Simulation summary

According to CCSD(T)//ωB97X-D3(BJ), gaseous ZrCl4(NCMe) (name: (acetonitrile)tetrachlorozirconium) (remark: not checked against measurements; the ion may have a lower form) has an adiabatic electron affinity (the anion is rearranged) of 1.36 eV.
At the r2SCAN on HSE06 geometries level, a calcium–vacancy defect pair (CaHf–VO) in baddeleyite-type HfO₂ (charge -1, spin 1/2, on the O site with 3 Hf at a mean 2.08 Å, about C1 symmetry, nucleus: O with 4 Hf at 2.08 to 2.25 Å, 4.92 Å from the atom with the most spin) (remark: in a test radical the isotropic part was over 25% off the all-electron value) shows an isotropic ¹⁷O hyperfine coupling a of -8.72 MHz and an axial ¹⁷O hyperfine coupling b (A∥ = a + 2b) of -1.45 MHz.
According to r2SCAN+rVV10, the band of the Hf-O stretch of O bonded to C and Hf (the lower in wavenumber of 2 such; one mode per cell) at the reacting site after the step O-H* + Hf(OEt)4 → O-Hf(OEt)3* + EtOH on α-cristobalite SiO2(101) with 4.9 single silanols per nm² (1.6 nm² cell) (remark: the product may have lower forms) has a mean length of the stretching bonds of 1.950 Å, a Cartesian force constant between the bond's two atoms (along the bond) of 19.6 eV/Å² and a share of the named motion in the band of 78 %.
According to r²SCAN, an extra Au atom in organosilicate glass (SiCOH) with CH2 as a quarter of its bridges (charge +1, mean over cells' lowest sites) (remark: the glass is a bond-switching model) has a Bader charge of Au of 0.34 e and a net spin moment of 0.0 μB.
According to detailed balance with unit sticking on rev-vdW-DF2, Al(CH₃)Cl₂ on Co(0001) (remark: this method missed its lab check on binding energies; a bond is so stretched that an adsorbate may be little more than its pieces; some starts fell apart, so it may be short-lived) has a log10 of the desorption rate constant in s⁻¹ (200 °C) of -2.3, a log10 of the desorption rate constant in s⁻¹ (300 °C) of 1.0 and a log10 of the desorption rate constant in s⁻¹ (400 °C) of 3.2.
According to RPBE//r2SCAN+rVV10, the reaction PH2* → PH* + H* (decomposition of an adsorbed fragment; the group's H moves to a surface Sb atom that is three or more bonds from its site, and its P atom bonds to a surface Ga atom that is two bonds from its site) at two bonded surface atoms (Ga-PH2 and Sb-H) on otherwise clean (110)-oriented GaSb surface (1.58 nm² surface cell) (remark: r2SCAN+rVV10 missed its lab check on barriers; the surface rearranged as it relaxed) has an activation barrier of 1.73 eV and a reverse barrier of 0.19 eV.
According to r2SCAN+rVV10, a shorted capacitor of polar (Pca21) Hf0.5Zr0.5O2 (001) between Mo(110) electrodes (8 cation planes thick, ordered alloy, bcc Mo strained to fit the film, abrupt single-domain model, polarization counted from cubic fluorite, with Nb in place of the metal of the electrode's first plane at its top interface, polarized toward the top interface, at the interface that the polarization points away from) (remark: not checked against measurements) has an areal density of contacts from the film's O to the electrode's Mo of 18.9 per nm², a shortest length of contacts from the film's O to the electrode's Mo of 2.07 Å, a mean length of contacts from the film's O to the electrode's Mo of 2.19 Å, an areal density of contacts from the film's Hf to the electrode's Mo of 12.6 per nm², a shortest length of contacts from the film's Hf to the electrode's Mo of 2.94 Å and a mean length of contacts from the film's Hf to the electrode's Mo of 3.40 Å.
According to r²SCAN, nickel-site vanadium in cubic NiAl intermetallic [Pm3̄m] (Δμ_i ≤ 0 and vacancy E_f ≥ 0 as the only bounds on the rich limits, no limits from other compounds) (remark: not checked against measurements) has a solution energy (Ni-rich, V from bulk V) of 1.42 eV and a solution energy (Al-rich, V from bulk V) of 0.36 eV.
According to HSE, a titanium–vacancy defect pair (TiHf–VO) in zircon-type HfSiO₄ (charge-state-specific ground-state geometry) (remark: not checked against measurements) has a lowest principal value of the elastic dipole (positive if it expands the crystal) (charge 0) of -17.7 eV, a middle principal value of the elastic dipole (positive if it expands the crystal) (charge 0) of -13.1 eV and a highest principal value of the elastic dipole (positive if it expands the crystal) (charge 0) of -12.9 eV.
At the r²SCAN level, an O atom (bonded to 1 In and 2 Ga; 3.97 Å from the defect) at interstitial H (charge +1; as a hydroxyl; nearest metals Ga at 2.4 Å, Ga at 2.5 Å, Ga at 2.6 Å, In at 2.8 Å and Ga at 2.8 Å) in amorphous ternary oxide containing indium and gallium in a mole ratio of 1 to 5 (remark: not checked against measurements; a learned potential made the glass; without the cell's charged background, about 0.2 eV higher per unit of positive charge; with the core hole its sign may differ) shows an initial-state O 1s binding-energy shift (relative to its element's mean in the defect-free film) of -0.37 eV and an initial-state O 1s binding-energy shift (relative to the same atom without the defect) of 0.25 eV.
At the r²SCAN level, an extra P atom in amorphous W36Si14N50 (relaxed from the largest voids, mean over sites) (remark: not checked against measurements; a learned potential made the glass; the glass settled further at some sites) shows a solution energy (against bulk P) of 0.27 eV.
At the optB88-vdW//rev-vdW-DF2 level, CH₃ adsorbed on N(CH₃)₂-precovered Mo(110) with 4.5 N(CH₃)₂ per nm² (surface cell area 1.12 nm²) (remark: the same calculation in rev-vdW-DF2 missed its lab check on clean surfaces; the layer rearranges into a higher form than its reference, and a lower one may exist) shows an adsorption energy (negative if bound) of -2.11 eV and a change in adsorption energy from the clean surface (positive if weaker) of 0.46 eV.
According to HSE06 + a hydrogenic model with r2SCAN's band mass, zinc-site erbium (ErZn) in cubic ordered Mg₀.₁₂₅Zn₀.₈₇₅Se [F4̄3m] (ordered alloy, Wyckoff position 4b, coordinated by 4 Se at an average distance of 2.47 Å) (remark: the host's gap may be too narrow; this method missed its lab check; 4f levels left out) has a transition level above valence band (+1/0) of 2.47 eV and a transition level below conduction band (+1/0) of 0.02 eV.
At the PBEsol ΔSCF on r2SCAN+rVV10 geometries level, an N atom (in CH6AlN2; bonded to H, N and Al; accepting 2 H bonds from N, donating an H bond to N) of the adsorbed product of the step N-AlMe2* + N2H4 → N-AlMe(NHNH2)* + CH4 (earlier: AlMe3 monomer binds at N-H and loses Me as CH4) on AlN(101̄0) surface with every topmost Al capped by one NH₂ and every topmost N by one H (adsorbed at a surface density of 1.08 × 10¹⁴ per cm²) (remark: its lab check passed, but had no case like this; the product may have lower forms) shows a core-level N 1s binding energy (from the vacuum level of the adsorbate-free surface, calibrated to one measured line) of 402.39 eV and a core-level N 1s binding-energy shift (relative to the substrate's own line) of 1.45 eV.
According to HSE, a tin–fluorine defect pair (Sn_In–Fᵢ) in cubic In₂O₃ (charge-state-specific ground-state geometry) (remark: not checked against measurements) has a change in formation energy at a hydrostatic volume change of -1.5% (charge 0) of 66 meV, a change in formation energy at a hydrostatic volume change of +1.5% (charge 0) of -64 meV, a change in formation energy at -2% biaxial strain in the (001) plane in the most favourable orientation (charge 0) of 107 meV, a change in formation energy at +2% biaxial strain in the (001) plane in the most favourable orientation (charge 0) of -77 meV, a change in formation energy at -1% strain under uniaxial stress along [110] in the most favourable orientation (charge 0) of -18 meV and a change in formation energy at +1% strain under uniaxial stress along [110] in the most favourable orientation (charge 0) of -47 meV.
At the RPBE ΔSCF on r2SCAN+rVV10 geometries level, a surface Ta atom (bonded to 5 N, and to N of the adsorbate; 0.6 Å below the adsorbate-free surface's top heavy atom; one of 2 alike) beside intact adsorbed N2H4 on structurally distorted (100)-oriented cubic TaN with a bare surface (adsorbed at a surface density of 0.65 × 10¹⁴ per cm²) (remark: its lab check passed, but had no case like this; the thin slab distorts; the surface is metastable, as it has a lower form; the slab is probably too thin, so it may be 0.4 eV off; its calibration, in a metal, may not carry over) shows a core-level Ta 4f7/2 binding energy (from the Fermi level, calibrated to one measured line) of 23.66 eV.